According to MEAM (force field), B2 PdCu [Pm-3m] (-1.5% biaxial strain in the (110) plane) has a strain energy per atom of 4.918 meV per atom and a direction-averaged in-plane stress σ_ip (positive for tension) of -4.321 GPa. According to PBEsol, TiWCo6 [P-6m2, no. 187] has a density of electronic states g(E) within roughly 0.2 eV on either side of the Fermi level of 0.926 states/eV per atom, an isotropic shear modulus μ (Hill approximation) of 144.8 GPa, an isotropic Young's modulus in the Voigt–Reuss–Hill (VRH) scheme of 370.1 GPa, an elastic stiffness c11 of 479.8 GPa, an elastic stiffness c12 of 192.3 GPa and an elastic stiffness c13 of 153.8 GPa. At the PBE level, Pt2In3 [P-3m1, no. 164] shows a density of electronic states g(E) within roughly 0.2 eV on either side of the Fermi level of 0.228 states/eV per atom. At the r²SCAN level, hexagonal NiTe shows a bulk elastic modulus of 106 GPa. When NiTe (P63/mmc) is measured, the bulk modulus is 103 GPa. According to rev-vdW-DF2, BN [P-6m2] (remark: doubtful) has a Tr(κ_L)/3 at room temperature of 247.9 W/mK, a lattice thermal conductivity perpendicular to the c axis at room temperature of 368.9 W/mK and a direction-averaged lattice contribution to the thermal conductivity at room temperature with every element isotopically pure of 303.1 W/mK. Experimentally, BN (h-BN, P63/mmc) has a thermal conductivity of 602 W/(m K) (in the basal plane, 298 K, trilayer, uncertainty 247). Experimentally, BN (zincblende, F-43m) has a thermal conductivity of 7.4 W/(cm K), or 740 W/(m K). According to PBEsol, magnesite (MgCO3) [R-3c] (+1% biaxial strain in the (0001) plane) has a length of lattice vector a of 4.695 Å, a cell length c of 14.77 Å, a mass per unit volume of 2.980 g cm⁻³, a mean distance to the closest neighbouring atom of 1.458 Å, a shortest C–neighbor distance in the first coordination shell of 1.294 Å and a distance from carbon to the furthest atom in its first coordination sphere of 1.294 Å. When unstrained MgCO3 (magnesite, R-3c) is measured, a = 4.633, c = 15.016 Å (synthetic) and the density is 3 g/cm³. At the PBEsol level, Zn3Ga2 [R-3m, no. 166] shows an orientationally averaged unscreened plasma frequency of 10.25 eV, a basal-plane Drude plasma energy ħω_p of 9.850 eV, an intraband plasma frequency ω_p (E ∥ c) of 11.00 eV, a directionally averaged resistivity–mean free path product of 6.819 10⁻¹⁶ Ω m², a basal-plane resistivity scaling figure of merit (ρ_0λ) of 7.191 10⁻¹⁶ Ω m² and a ρλ along the c-axis of 6.179 10⁻¹⁶ Ω m². At the optB88-vdW level, NiAs-type PtSn [P63/mmc, no. 194] (at 2 GPa) shows a density of electronic states g(E) within roughly 0.2 eV on either side of the Fermi level of 0.399 states/eV per atom and a mean Fermi velocity ⟨v_F⟩ of 9.091 10⁵ m/s.